With PET-MAD-S 1.6+D3(BJ) (machine-learned potential), we obtain for Ga4SbAs3 (P-43m, #215) an empirically estimated Vickers hardness of 5.793 GPa, a polycrystalline longitudinal elastic wave velocity v_l of 4.552 km s⁻¹, a S-wave velocity of the polycrystalline material of 2.657 km s⁻¹ and a θ_D^el of 304.6 K.

With DFT-PBEsol, we obtain for Co2GeSi (P2_1, #4) (+1.5% [010]/[001] shear strain) a nearest-neighbor distance averaged over all atoms of 2.319 Å, a minimum distance from Ge to its nearest neighbors of 2.340 Å and a longest Ge bond length in the first coordination shell of 2.822 Å.

Calculations on MoNb7N8 (Pmm2, #25) ((010) in-plane biaxial strain of +1.6%) with PET-OMat-S (machine-learned potential) yield a volume per atom of 11 Å^3/atom.

Calculations on antifluorite potassium oxide (ε = +1.6% along [111], all other strain components zero) with AM05 yield a calculated E_g^dir of 2.478 eV.

Calculations on Al3ScZn2O8 (Cm, #8) with DFT-PBE yield an electron effective mass m* of 0.37 m0.

With PET-OMat-S (machine-learned potential), we obtain for Sr4SiIBr3 (P-43m, #215) (remark: without LO-TO splitting) a maximum zone-center phonon frequency (no LO-TO splitting) of 214 cm-1.

Calculations on ZnMg5O6 (C2/m, #12) ((010) in-plane biaxial strain of -1.5%) with DFT-PBE yield a unit-cell parameter a of 15.42 Å, a unit cell dimension b of 3.039 Å, a unit cell dimension c of 5.141 Å, a mass density of 4.136 g cm⁻³, a nearest-neighbor distance averaged over all atoms of 2.092 Å and a minimum distance from O to its nearest neighbors of 2.082 Å.

With DFT (LDA), we obtain for copper gallium oxide (I4mm, #107) (under 8 GPa) a density of electronic states g(E) within roughly 0.2 eV on either side of the Fermi level of 0.307 states/eV per atom and a ⟨v_F⟩ of 5.035 10⁵ m/s.